HSE run on tetragonal intermetallic Hf5Fe4Zn in P4/mmm, no. 123, (110) facet, 4.4 Å film finished: computed band gap = 0.00 eV
HISS run on hexagonal tin arsenide in P63/mmc, no. 194, (10-10) facet, 6.9 Å film finished: computed band gap = 0.00 eV
HSE run on trigonal GaAl3N2P2 in P3m1, no. 156, (11-20) facet, 5.2 Å film finished: computed band gap = 2.21 eV
HSE run on tetragonal intermetallic Pt4AgZn5 in P4/mmm, no. 123, (110) facet, 8.0 Å film finished: computed band gap = 0.00 eV
CAM-B3LYP run on monoclinic AgInTeSe in Pc, no. 7 finished: computed band gap = 3.45 eV
HSE run on orthorhombic cadmium mercury zinc selenide (CdHg2Zn2Se5) in Imm2, no. 44, (010) facet, 8.3 Å film finished: computed band gap = 1.67 eV
SOGGA run on monoclinic calcium yttrium oxide (CaYO4) in Cm, no. 8 finished: computed band gap = 0.00 eV
HSE run on Hf3CuC in Cmcm finished: computed band gap = 0.00 eV
HSE run on Y2Mo2Ge2C, film with its surfaces parallel to the (100) planes, about 9 Å thick (on the ordered crystal's own axes), with Cr for the outermost Mo finished: computed band gap = 0.00 eV
GGA-PBEsol run on monoclinic zinc cadmium tantalum nitride (Zn3CdTa2N6) in C2, no. 5 finished: computed band gap = 1.44 eV
HSE12s run on orthorhombic intermetallic Au5Ag6Sn in Immm, no. 71, (001) facet, 18.4 Å film finished: computed band gap = 0.00 eV
HSE run on tetragonal Ba2CrO3F in P4/nmm, no. 129, (100) facet, 5.9 Å film finished: computed band gap = 2.04 eV
r²SCAN run on monoclinic intermetallic Ru5Rh in Cm, no. 8, (010) facet, 6.7 Å film finished: computed band gap = 0.00 eV
HSE run on CoCu2Al in C2/m finished: computed band gap = 0.00 eV
rev-vdW-DF2 run on NbMoS2Se2 in Cm, sheet, 2 layers finished: computed band gap = 0.00 eV
mBEEF run on Sc6CoNiIn4 in I4/mmm finished: computed band gap = 0.00 eV
HSE run on orthorhombic germania in Pna21, no. 33, (100) facet, 5.2 Å film finished: computed band gap = 5.53 eV [experiment: bulk GeO2 (rutile, P42/mnm): band gap = 4.68 eV]
TASK run on Ca2CdAsSb in Cmc21, (100) surface, 8.8 Å film finished: computed band gap = 1.63 eV
r²SCAN+D3(BJ)-ATM run on rhombohedral rubidium scandium telluride (RbScTe2) in R-3m, no. 166, (11-20) facet, 10.6 Å film finished: computed band gap = 1.22 eV
DD-r²SCANH run on rhombohedral BST50 in R3m, no. 160 finished: computed band gap = 4.36 eV [experiment: Ba0.5Sr0.5TiO3 (alloy, Pm-3m): optical gap = 3.2 eV (film, spin-coated at 8000 rpm on Si, annealed at 850 C, Tauc plot from reflectance)]
HSE run on full-Heusler CrCo2Ge finished: computed band gap = 0.00 eV
GGA-PBEsol run on monoclinic bismuth oxyselenide in C2/c, no. 15, (100) facet, 12.4 Å film finished: computed band gap = 1.32 eV
r²SCAN run on TiMoC in I41md, (110) surface, 6.0 Å film finished: computed band gap = 0.00 eV
HSE run on Au2ZnAl2 in Pmmn, (010) surface, 6.5 Å film finished: computed band gap = 0.00 eV
GGA-PBEsol run on tetragonal HfNb2CN2 in I4mm, no. 107, (110) facet, 11.1 Å film finished: computed band gap = 0.00 eV
HSE12s run on monoclinic calcium zinc arsenide (CaZnAs) in C2/m, no. 12 finished: computed band gap = 0.79 eV
GGA-PBEsol run on tetragonal intermetallic Nb6WPd in I4/mmm, no. 139, (100) facet, 4.6 Å film finished: computed band gap = 0.00 eV
HSE run on Pb6Se5Te in P-3m1, (10-10) surface, 3.8 Å film finished: computed band gap = 1.25 eV
r²SCAN run on orthorhombic intermetallic RhPd5 in Cmmm, no. 65, (010) facet, 11.6 Å film finished: computed band gap = 0.00 eV
HSE06+D3(BJ) run on monoclinic TaMoS3Se in Cm, no. 8, nanosheet, 3 layers finished: computed band gap = 0.00 eV
GGA-PBEsol run on trigonal magnesium beryllium zinc telluride (MgBeZn2Te4) in P3m1, no. 156, (11-20) facet, 6.4 Å film finished: computed band gap = 1.93 eV
HSE12s run on rhombohedral intermetallic Ir3Cu2 in R-3m, no. 166, (10-11) facet, 9.2 Å film finished: computed band gap = 0.00 eV